Computed values

Ga<sub>3</sub>Al<sub>2</sub>P<sub>4</sub>Sb(010) slab (Cm), 5.9 Å thick film by r2SCAN+SOC (remark: doubtful: it includes the strain energy of another functional's geometry) → surface energy 0.9 J/m2
Zr<sub>4</sub>AgZn(110) slab (P4/mmm), 4.6 Å thick film by HISS+SOC → density of states within about 0.2 eV of the Fermi level 1.009 states/eV per atom